Simulation summary

WC predicts that VCdCu₂S₂Se₂ in Fmm2, #42 has a density of states within about 0.2 eV of the Fermi energy of 0.369 states/eV per atom, a spin polarization P close to the Fermi level of 99.97 % and a maximum atom-resolved spin moment of 1.209 μ_B.